Computed values

compound; space group; case; theory; specific surface energy [J/m^2]
GeO2; P-62c; (10-10) surface; r2SCAN; 0.78